Y-substituted polar orthorhombic ZrO2 with Y on 6.25% of cation sites and 1.56% of the O sites vacant to compensate it, (001) thin film under +3% biaxial strain, one quasirandom Zr30Y2O63 supercell
functional: r2SCAN+rVV10
remark: not checked against measurements
a: 5.439 Å
unit-cell parameter b: 5.229 Å
lattice constant c: 5.027 Å

NiAl (nickel monoaluminide) (Pm-3m), held under 2 GPa of isotropic tension
functional: PBEsol
lattice constant a: 2.876 Å
measured: NiAl (B2, Pm-3m) at ambient pressure: a = 2.88 Å (kappa-iii precipitate in cast nickel-aluminium bronze)

B-alloyed layered hexagonal AlN (buckling fixed at zero) with an overall B cation fraction of 8.33% and doped and undoped layers alternating along the c axis, fully relaxed Al44B4N48 supercell
functional: r²SCAN
remark: not checked against measurements
a: 3.231 Å
lattice constant c: 4.223 Å

zincblende GaN with 4.17% La cation substitution, unstressed, disorder represented by a single Ga46La2N48 quasirandom cell
functional: LDA
remark: not checked against measurements
a: 4.499 Å

wurtzite Al0.75Sc0.25N with Zr on 18.8% of the cation sites and compensating vacancies on 6.25% of the cation sites, stress-free, one quasi-random Al24Sc12Zr9N48 cell
functional: LDA
remark: not checked against measurements
a: 3.419 Å
lattice constant c: 4.546 Å

LaRh2P2 (P4/nmm)
functional: r²SCAN
lattice constant a: 4.202 Å
lattice parameter c: 9.605 Å

wurtzite AlN with Mg on 16.7% of the cation sites and Si on 16.7% of the cation sites, stress-free, one quasi-random Al32Mg8Si8N48 cell
functional: LDA
remark: not checked against measurements
a: 3.100 Å
lattice constant c: 4.954 Å

silver subfluoride (Ag2F) (P-3m1)
functional: r²SCAN
lattice constant a: 2.996 Å
lattice parameter c: 5.721 Å
measured: a = 2.996 Å (anti-CdI2 type)

cubic (zinc blende) Al0.67Sc0.33N with 8.33% cation substitution by Be and 8.33% anion substitution by O, unstressed, disorder represented by a single Al28Sc16Be4N44O4 quasirandom cell
functional: PBEsol
remark: not checked against measurements
a: 4.508 Å

rock salt Al0.67Sc0.33N with Ti on 4.17% of the cation sites and C on 4.17% of the anion sites, stress-free, one quasi-random Al30Sc16Ti2C2N46 cell
functional: r2SCAN+rVV10
remark: not checked against measurements
a: 4.229 Å

Cr-substituted polar orthorhombic ZrO2 with Cr on 12.5% of cation sites and 3.12% of the O sites vacant to compensate it, unstressed, disorder represented by a single Zr28Cr4O62 quasirandom cell
functional: HSE06
remark: not checked against measurements
a: 5.237 Å
unit-cell parameter b: 5.028 Å
lattice constant c: 5.077 Å

perovskite cell of 8 SrTiO3 units with 2 of its strontium atoms replaced by calcium, Pmm2 structure, single quasi-random cell, no applied stress, pseudo-cubic axes a, b, c from shortest to longest
functional: LDA
remark: not checked against measurements
lattice constant a: 3.825 Å
b lattice parameter: 3.831 Å
lattice parameter c: 3.858 Å
cell volume divided by the number of formula units: 56.52 Å³

polar orthorhombic Hf0.5Zr0.5O2 (space group 29) with a cation-site Ti fraction of 6.25%, (111) thin film under +1% biaxial strain, one quasirandom Hf15Zr15Ti2O64 supercell
functional: PBEsol
remark: not checked against measurements
a: 5.265 Å
unit-cell parameter b: 5.031 Å
lattice constant c: 5.055 Å

layered hexagonal phase of AlN with a gadolinium cation fraction of 33.3%, constrained to stay flat, epitaxial constraint: wurtzite-phase (0001), biaxial strain -1%, single quasirandom configuration, Al32Gd16N48
functional: r2SCAN+rVV10
remark: not checked against measurements
a: 3.316 Å
lattice constant c: 5.237 Å

layered hexagonal Al0.67Sc0.33N (layers constrained to be planar) co-doped with 2.08% Be on the cation sublattice and 2.08% O on the anion sublattice, unstressed, disorder represented by a single Al31Sc16BeN47O quasirandom cell
functional: PBEsol
remark: not checked against measurements
a: 3.429 Å
lattice constant c: 4.273 Å

wurtzite AlN with Mg on 8.33% of the cation sites and Zr on 8.33% of the cation sites, (0001) film at +3% biaxial strain, one quasi-random Al40Mg4Zr4N48 cell
functional: r2SCAN+rVV10
remark: not checked against measurements
a: 3.269 Å
lattice constant c: 4.874 Å

BN (boron nitride) (F-43m)
functional: PBEsol
lattice constant a: 3.607 Å
measured: a = 3.615 Å (zincblende, 298 K)

zinc blende GaN with Y on 33.3% of the cation sites, stress-free, one quasi-random Ga32Y16N48 cell
functional: r2SCAN+rVV10
remark: not checked against measurements
a: 4.736 Å

zincblende GaN with 8.33% Nd cation substitution, unstressed, disorder represented by a single Ga44Nd4N48 quasirandom cell
functional: r²SCAN
remark: not checked against measurements
a: 4.577 Å

Y–Ge co-doped polar o-phase Hf0.5Zr0.5O2 (Pca2_1) with Y on 6.25% and Ge on 3.12% of cation sites, compensated by vacancies on 1.56% of O sites, unstressed, disorder represented by a single Zr15Hf14Y2GeO63 quasirandom cell
functional: HSE06
remark: not checked against measurements
a: 5.263 Å
unit-cell parameter b: 5.063 Å
lattice constant c: 5.095 Å

wurtzite-type AlN with calcium substituted on 8.33% and titanium on 8.33% of the cation sites, (0001) thin film under +2% biaxial strain, one quasirandom Al40Ca4Ti4N48 supercell
functional: r2SCAN+rVV10
remark: not checked against measurements
a: 3.244 Å
lattice constant c: 4.936 Å

polar orthorhombic HfO2 (space group Pca2_1) with 12.5% of the cations replaced by Gd and 12.5% by Nb, unstressed, disorder represented by a single Hf24Gd4Nb4O64 quasirandom cell
functional: r²SCAN
remark: not checked against measurements
a: 5.282 Å
unit-cell parameter b: 5.067 Å
lattice constant c: 5.097 Å

layered hexagonal phase of AlN containing zinc at 4.17% and silicon at 4.17% of the cation sites, constrained to stay flat, unstressed, disorder represented by a single Al44Zn2Si2N48 quasirandom cell
functional: r²SCAN
remark: not checked against measurements
a: 3.289 Å
lattice constant c: 4.162 Å

Ca-doped wurtzite ZnO with Ca on 25% of cation sites, unstressed, disorder represented by a single Zn36Ca12O48 quasirandom cell
functional: r²SCAN
remark: not checked against measurements
a: 3.378 Å
lattice constant c: 5.229 Å

Er-doped wurtzite GaN with Er on 16.7% of cation sites, unstressed, disorder represented by a single Ga40Er8N48 quasirandom cell
functional: r2SCAN+rVV10
remark: not checked against measurements
a: 3.278 Å
lattice constant c: 5.240 Å

wurtzite-type AlN with lithium substituted on 4.17% and vanadium on 4.17% of the cation sites, unstressed, disorder represented by a single Al44Li2V2N48 quasirandom cell
functional: PBEsol
remark: not checked against measurements
a: 3.124 Å
lattice constant c: 4.976 Å

In-substituted GaN in the rocksalt structure (In cation-site fraction 8.33%), unstressed, disorder represented by a single Ga44In4N48 quasirandom cell
functional: r2SCAN+rVV10
remark: not checked against measurements
a: 4.252 Å

layered hexagonal (held flat) Al0.67Sc0.33N with Si on 12.5% of the cation sites and compensating vacancies on 4.17% of the cation sites, stress-free, one quasi-random Al24Sc16Si6N48 cell
functional: LDA
remark: not checked against measurements
a: 3.390 Å
lattice constant c: 4.222 Å

AlN (aluminum nitride) (P6_3mc), WZ phase, constant pressure P = −2 GPa
functional: PBEsol
lattice constant a: 3.124 Å
lattice parameter c: 5.004 Å

layered hexagonal phase of Zn0.67Mg0.33O with a beryllium cation fraction of 8.33%, constrained to stay flat, unstressed, disorder represented by a single Zn28Mg16Be4O48 quasirandom cell
functional: LDA
remark: not checked against measurements
a: 3.339 Å
lattice constant c: 4.343 Å

perovskite compound CaTiO3, P21/c phase, (111) film, biaxial strain of -2%, a ≤ b ≤ c in pseudocubic notation
functional: r2SCAN+rVV10
remark: not checked against measurements
lattice constant a: 3.759 Å
b lattice parameter: 3.791 Å
lattice parameter c: 3.791 Å
cell volume divided by the number of formula units: 53.97 Å³
avg. ∠M–X–M (X = anion linking MX₆ octahedra): 153.5 degrees
largest cell-angle deviation Δθ_max from 90°: 1.7 degrees

Sr-doped rutile TiO2 with 1 Sr replacing Ti and 1 O vacancy per 8 formula units, lowest-energy config. found, stress = 0, SG Cm, ideal rutile axes, a ≤ b
functional: LDA
remark: not checked against measurements; its symmetry isn't settled
lattice constant a: 4.878 Å
b lattice parameter: 4.878 Å
lattice parameter c: 2.970 Å
cell volume divided by the number of formula units: 34.81 Å³
largest cell-angle deviation Δθ_max from 90°: 9.8 degrees